cubic Sr₃ZnN [Pm3̄m], neutral Zn vacancy, 35-atom cell, μ_i = μ_i(pure element) / rev-vdW-DF2 (remark: doubtful: it includes the strain energy of another functional's geometry) / E_f: 0.68 eV
Ba2ZnSe3 [Pnma], neutral Se interstitial, 48-atom cell, from the pure elements / PBEsol / E_f: 1.33 eV
monoclinic In₂GaAl₃P₆ [C2], neutral Al antisite on the In site (site 1 of 2), 36-atom cell, μ_i = μ_i(pure element) / PBEsol / E_f: -0.76 eV
orthorhombic GaAl₇N₈ [Amm2], neutral Al vacancy (site 1 of 5), 48-atom cell, μ_i = μ_i(pure element) / r2SCAN / E_f: 8.57 eV
Al7As6Sb [R3m], neutral As interstitial, 42-atom cell, from the pure elements / AM05 (remark: doubtful: it includes the strain energy of another functional's geometry) / E_f: 2.86 eV
monoclinic Sr₅Au₂Sn₅ [C2/m], neutral Sr vacancy (next to 1 Au, 8 Sn and 5 Sr), 36-atom cell, μ_i = μ_i(pure element) / SOGGA11 (remark: doubtful: it includes the strain energy of another functional's geometry) / E_f: 1.99 eV
Hf4VC5 [I4/mmm], neutral V vacancy, 50-atom cell, from the pure elements / r2SCAN / E_f: 4.76 eV
hexagonal Cd₃S₂Te [P6₃mc], neutral Cd antisite on the Te site, 48-atom cell, μ_i = μ_i(pure element) / LDA (remark: doubtful: it includes the strain energy of another functional's geometry) / E_f: 2.58 eV
tetragonal RaCd₂P₂ [I4/mmm], neutral Cd self-interstitial, 25-atom cell, μ_i = μ_i(pure element) / PET-MAD-S 1.6 (machine-learned potential) / E_f: 3.53 eV
InB4PSb4 [I-4], neutral Sb interstitial, 30-atom cell, from the pure elements / PET-MAD-S 1.6 (machine-learned potential) / E_f: 5.31 eV
monoclinic Mg₂Cd₃Se₃Te₂ [Cm], neutral Te vacancy (next to 1 Cd and 3 Mg), 30-atom cell, μ_i = μ_i(pure element) / HSE06 (remark: doubtful: it includes the strain energy of another functional's geometry) / E_f: 3.32 eV
orthorhombic CaLaNi₄In₂ [Pmm2], neutral La antisite on the In site (site 1 of 2), 32-atom cell, μ_i = μ_i(pure element) / MS-B86bl (remark: doubtful: it includes the strain energy of another functional's geometry) / E_f: 1.06 eV
orthorhombic Ba₂Pd₄ZnIn₃ [C222], neutral Ba vacancy, 30-atom cell, μ_i = μ_i(pure element) / PBEsol / E_f: 2.89 eV
hexagonal V₅P₃ [P6₃/mcm], neutral P antisite on the vanadium site (8-fold site), P-rich limit, 32-atom supercell / MACE-MPA-0 (machine-learned potential) (remark: doubtful) / E_f: 1.17 eV
trigonal Y₃Zr₂N₄ [P3̄m1], neutral Zr vacancy, 36-atom cell, μ_i = μ_i(pure element) / PET-OMat-S (machine-learned potential) / E_f: 4.59 eV
AgCu3In [P-1], neutral Cu vacancy (site 3 of 4), 30-atom cell, from the pure elements / PBEsol / E_f: 0.68 eV